Computed values

Ge5Sn (P2/m), +1.2% biaxial strain in the (001) plane; SevenNet-l3i5 (machine-learned potential); E(ε) − E(0): 1.930 meV/atom; average in-plane stress (tensile positive): 0.992 GPa
HfO2 (Pca21), +2% biaxial strain in the (001) plane; PBE; calculated energy band gap: 4.39 eV; vs experimental value: unstrained HfO2 (phase not stated): band gap 5.78 eV
tetragonal Cu₂AlSe₂ (I4/mmm); PBE; DOS near E_F (about ±0.2 eV): 0.379 states/eV per atom
trigonal HfGe₂SiO₈ (P3), +2.4% biaxial strain in the (0001) plane, other dimensions held; CHGNet 0.3.0 (machine-learned potential); E(ε) − E(0): 3.002 meV/atom; average in-plane stress (tensile positive): 1.007 GPa
trigonal HfPI (P3m1); PBE+D3(BJ) (remark: doubtful); average electron effective mass: 0.52 m_0
ScPb2TaO6 (Pmm2), -1% biaxial strain in the (001) plane; MACE-MPA-0 (machine-learned potential); mean atomic volume: 14.2 Å³/atom
monoclinic ordered Ga₀.₅Al₀.₅Sb (Cm); r2SCAN+D3(BJ); directional harmonic mean hole mass ⟨1/m_h*⟩⁻¹: 0.164 m_0
monoclinic ordered Ge₀.₅Si₀.₅O₂ (P2₁/c); HSE06@PBE; calculated E_g (direct): 5.101 eV
galena (PbS) (Fm-3m); HSE06; calculated E_g (direct): 0.781 eV; vs experimental value: smallest direct gap 0.41 eV (rocksalt, 300 K)
monoclinic In₄AlGa₃P₆As₂ (Pm), -2.4% biaxial strain in the (001) plane, other dimensions held; HSE06@PBE; calculated E_g (direct): 0.992 eV
rhombohedral PbCdSeTe (R3m); HSE06@PBE; calculated energy band gap: 1.34 eV
cubic Co₃Cu₂Si (P4₃32); PBE; mean atomic volume: 11.9 Å³/atom